HfO2 [Pca2_1], N-for-O substitution (N(O)), O site with Hf coordination number 4 and average bond distance 2.18 Å, supercell moment 1 μB for charge 0, 0 μB for charge -1, metastable atomic arrangement for charge 0 by DD-r2SCAN (remark: such barriers missed their lab check, and real ones can be far lower) -> classical electron trapping barrier from configuration-coordinate potential energy curves, defect charge 0 before capture 2.33 eV, Marcus barrier height for electron trapping at the defect with charge 0 2.43 eV, Marcus-theory energy barrier to hole capture, initial charge -1 0.12 eV